We ran GW (G₀W₀@PBE) on rutile titanium dioxide (space group #136) and found that its theoretical direct band gap is 3.203 eV. Experimentally, it has a smallest direct gap of 3.2 eV (rutile).
When RhPtPb4 (space group Cmme) is calculated with DFT (PBE), the cell parameter a is 5.899 Å, the lattice parameter b is 9.814 Å, the c-axis lattice parameter is 9.829 Å, the theoretical density is 13.15 g cm⁻³, the mean nearest-neighbour distance is 2.951 Å and the shortest center-to-vertex distance in the Pt coordination polyhedron is 2.950 Å.
When WMoO$_5$ (space group #107) (under an applied pressure of 3 GPa) is calculated with DFT (PBE), the cell parameter a is 5.255 Å, the c-axis lattice parameter is 8.917 Å, the theoretical density is 4.853 g cm⁻³, the mean nearest-neighbour distance is 1.871 Å and the average nearest-neighbor distance at the 5-coordinate Mo site is 1.892 Å.
We ran rSCAN on Mo4AlS8 (space group F-43m) (at 4.5 GPa) and found that its total magnetic moment per atom is 0.07 Bohr magnetons per atom.
We ran DFT (PBE) on AuInO (space group #67) (remark: doubtful: it includes the strain energy of another functional's geometry) and found that its E$_{form}$ is -0.27 eV/atom.
We ran MACE-MPA-0 (machine-learned potential) on Bi$_2$AlIn (space group #166) and found that its bulk elastic modulus is 42 GPa.
We ran DFT-LDA on SiGe (space group R-3m) (+1% uniaxial strain along [0001]) and found that its energy difference ΔE with respect to the unstrained lattice is 1.046 meV atom⁻¹ and its σ$_{uniaxial}$ (tensile > 0) is 1.633 GPa.
We ran CHGNet 0.3.0 (machine-learned potential) on Hf$_3$N$_2$ (space group #160) ((10-10)-plane biaxial strain: +1.6%) and found that its energy difference ΔE with respect to the unstrained lattice is 4.704 meV atom⁻¹ and its mean in-plane stress (negative in compression) is 3.388 GPa.